Computed values

Q: What does DFT (r2SCAN) give for an O atom (bonded to 1 In, 1 Ga and 2 Zn; 2.53 Å from the defect) at interstitial H (charge -1; as H on metal; nearest metals In at 1.8 Å, In at 2.0 Å, Ga at 2.7 Å, Zn at 2.7 Å and Zn at 3.0 Å) in amorphous InGaZnO4 (a-InGaZnO4) (remark: such values missed their lab check; a learned potential made the glass; usually not the lowest form at this charge; includes a lasting rearrangement of the glass)?
A: The quadrupole coupling C_Q of ¹⁷O is -2.34 MHz and the field-gradient asymmetry η is 0.83.